First-principles data

We ran r²SCAN+rVV10 on a top Hf atom (originally bonded to 6 F) carrying 1 en (en = ethylenediamine) on HfF4(100) (1.52 nm² cell) and found that its Bader charge of the Hf atom is 2.86 e, its total Bader charge of the ligands is 0.28 e, its outward displacement of the Hf atom is 0.12 Å, its length of the Hf atom's shortest bond to the surface is 2.11 Å and its number of the Hf atom's remaining bonds to the surface is 5.